DFT results

When a substitutional terbium impurity at the cadmium site (TbCd) in MgCd₂S₃ (space group Imm2) (in the growth that favours it most) is calculated with r2SCAN with HSE06 band edges, the defect formation energy ΔHD,q (q = +1, EF = EV) is -1.04 eV and the defect formation energy ΔHD,q (q = 0, EF = EV) is 1.70 eV.
We ran r2SCAN with HSE06 band edges on a sodium interstitial defect (Naᵢ) in B-Ta₂O₅ (remark: further charges may be stable) and found that its number of unpaired electrons in the +1 charge state is 0.00 and its number of unpaired electrons in the 0 charge state is 1.
We ran r2SCAN+rVV10 on the (001) surface plane of Cs₃AlP₂ (space group P2₁/c) (top layer Cs, then Cs, P, Cs, P, Cs, Cs and Al, from the bulk band edges) and found that its electron affinity is 0.57 eV.
We ran r2SCAN+rVV10 with HSE06 band edges on Fe on Cd's site in Cd4TeSeS2 (space group I-42m) and found that its zero-phonon line for electron capture in charge state +1 is 0.84 eV, its relaxation energy for electron capture in charge state +1 is 0.24 eV, its average phonon energy for electron capture in charge state +1 is 26 meV, its lower limit of the Huang-Rhys parameter for electron capture at q = +1 is 9.2, its classical NMP barrier (e⁻ capture, initial charge state +1) is 0.39 eV and its emission maximum assuming radiative electron capture by a center of charge +1 is 0.61 eV.